Simulation summary

| formula | space group | system | method | result |
|---|---|---|---|---|
| Ru2PdGa3 | Cmmm | - | r²SCAN | bare intraband plasma frequency ħω_p 4.74 eV; lowest unscreened intraband plasma energy over electric-field directions 4.01 eV; position of the lowest plasmon resonance 19.22 eV; solar absorptance α$_s$ (opaque) 48 %; daylight transmittance of a 10 nm film 24 %; energy width ΔE of the hyperbolic window 0.00 eV |
| LaRuSi2 | P21/m | - | r²SCAN | mean Bader basin volume V$_{Bader}$ of La 21.3 Å³; mean Bader basin volume V$_{Bader}$ of Ru 20.3 Å³; mean Bader basin volume V$_{Bader}$ of Si 17.5 Å³ |
| SnIBr | P3m1, #156 | 119Sn Mössbauer spectrum | r²SCAN+rVV10 | Sn isomer shift relative to CaSnO$_3$ or SnO$_2$ 4.15 mm/s; QS(Sn) -0.08 mm/s; principal EFG component V$_{zz}$ at the Sn site 0.94 ×10²¹ V/m²; quadrupole asymmetry parameter for tin 0.00 |
| ZrSn(BO$_3$)$_2$ | R$\bar{3}$, #148 | - | r²SCAN | number of electrons in occupied 4d states per Zr atom 1.7; centroid of the occupied Zr 4d PDOS (E$_{VBM}$ = 0) -4.70 eV; number of electrons in occupied 5s states per Sn atom 1.9; centroid of the occupied Sn 5s PDOS (E$_{VBM}$ = 0) -3.70 eV; number of electrons in occupied 5p states per Sn atom 0.8; centroid of the occupied Sn 5p PDOS (E$_{VBM}$ = 0) -4.06 eV |
| Sr$_2$LaAu$_2$ | P4/mbm, #127 | - | r²SCAN | maximum ρλ over the transport axes 26.1 ×10⁻¹⁶ Ω m² |
| Bi$_3$AlO$_6$ | Cmc2$_1$, #36 | - | r²SCAN shifted to the HSE06 gap | refractive index for 589 nm light polarised parallel to the a-axis 2.42; n$_b$(589 nm) 2.39; refractive index for 589 nm light polarised parallel to the c-axis 2.42 |
| TaW$_6$Mo | P4/mmm, #123 | - | r²SCAN | shortest W–Mo distance 2.74 Å; minimum W–W interatomic distance 2.74 Å; shortest Ta–W distance 2.76 Å |
| YCuMgSe3 | Cmcm | - | r²SCAN | mean Bader basin volume V$_{Bader}$ of Y 14.8 Å³; mean Bader basin volume V$_{Bader}$ of Cu 14.1 Å³; mean Bader basin volume V$_{Bader}$ of Mg 7.0 Å³; mean Bader basin volume V$_{Bader}$ of Se 31.8 Å³ |